Simulation summary

crystal, space group, system, functional, remark, result
AgLuS2, R-3m, (0001) surface, r2SCAN, may be polar, surface energy γ 1.36 J/m²
Hf7Te8, P4mm, -, r2SCAN+D4, -, formation energy per atom -0.80 eV/atom